DFT results

tetragonal LaRhGa in #129 was studied in PET-MAD-S 1.6 (machine-learned potential), where its volume equals 22.8 Å³ per atom.